Computed values

According to DFT-r2SCAN, β-strontium disilicide [No. 141] has a density of 3.51 g/cm³, an energy above competing phases of 12 meV/atom, a cohesive energy of 4.12 eV/atom and a states at Fermi level of 0.28 per eV per atom. In experiments on SrSi2 (I41/amd), the density is 3.51 g/cm³ (α-ThSi2 type, high-pressure high-temperature synthesised form, X-ray diffraction).